First-principles data

HSE06 with spin–orbit coupling predicts that holes in α-NbO2 [I41/a] (remark: The holes are so heavy that they may hop rather than move in bands, which the calculation assumes) has a Seebeck coefficient S at T = 600 K and doping concentration 1e+18 cm⁻³ of 835 μV/K, a Seebeck coefficient S at T = 600 K and doping concentration 1e+19 cm⁻³ of 636 μV/K, a Seebeck coefficient S at T = 600 K and doping concentration 1e+20 cm⁻³ of 439 μV/K and a Seebeck coefficient S at T = 600 K and doping concentration 1e+21 cm⁻³ of 248 μV/K. r2SCAN+rVV10 predicts that ordered AgGa0.5Al0.5Se2 [I-4, No. 82] has an E above hull of 1 meV per atom, an energy of cohesion of 3.60 eV atom⁻¹ and a density of 5.35 g cm⁻³.